Simulation summary

According to vdW-DF3-opt2, P(C) (site 3 of 3) in ordered Ge0.75Si0.25C (Cm) (1 in every 16 substituted) has a theoretical HOMO-LUMO energy gap ΔEHL of 0.000 eV.
According to LDA, neutral Zr(Hf) (next to 6 Se) in Hf2Zr2S3Se5 (P1) (24 atoms per supercell) has a theoretical HOMO-LUMO energy gap ΔEHL of 0.172 eV and a theoretical largest gap near EF of 0.218 eV.
According to HISS, BaB2VO6 (R-3) has a theoretical HOMO-LUMO energy gap ΔEHL of 3.863 eV and a largest on-site spin moment of 0.876 Bohr magnetons.
According to HSE06, neutral V(Mg) (site 1 of 3) in Mg5NiO6 (C2/m) (36 atoms per supercell) has a theoretical HOMO-LUMO energy gap ΔEHL of 0.000 eV, a net magnetic moment of the simulation cell (spin only) of 4 Bohr magnetons and a largest on-site spin moment of 1.504 Bohr magnetons.
According to r²SCAN50, Cu(Zr) (4-fold site) in Zr3GeO8 (I-42m) (1 in every 12 substituted) has a theoretical HOMO-LUMO energy gap ΔEHL of 5.598 eV, a net magnetic moment of the simulation cell (spin only) of 1 Bohr magnetons and a largest on-site spin moment of 0.881 Bohr magnetons.
According to HSE06+D3(BJ), Ge substituting for Bi in demicheleite-(Cl) (BiSCl) (Pnma) (1 in 8) has a theoretical HOMO-LUMO energy gap ΔEHL of 1.421 eV, a net magnetic moment of the simulation cell (spin only) of 1 Bohr magnetons and a largest on-site spin moment of 0.297 Bohr magnetons.
At the r²SCAN level, Mo(Si) in orthorhombic BeSiN2 (1 in every 8 substituted) shows a theoretical HOMO-LUMO energy gap ΔEHL of 1.576 eV.
At the PBEsol level, Ge(As) in LaAuAsH (P3m1) (1 in every 8 substituted) shows a theoretical HOMO-LUMO energy gap ΔEHL of 0.000 eV.
At the HSE06 level, In4Al3As2Sb5 (Cm) shows a theoretical HOMO-LUMO energy gap ΔEHL of 0.065 eV.
According to HSE06, P(O) (site 1 of 4) in K3V5O14 (P31m) (1 in every 28 substituted) has a theoretical HOMO-LUMO energy gap ΔEHL of 1.058 eV, a net magnetic moment of the simulation cell (spin only) of 1 Bohr magnetons and a largest on-site spin moment of 0.442 Bohr magnetons.
At the r²SCAN level, Si(P) (site 2 of 2) in In6NP4As (R3) (1 in every 8 substituted) shows a theoretical HOMO-LUMO energy gap ΔEHL of 0.000 eV.
According to WC, Sn(Ga) (site 8 of 8) in ordered GaAs0.75Sb0.25 (P1) (1 in every 16 substituted) has a theoretical HOMO-LUMO energy gap ΔEHL of 0.000 eV.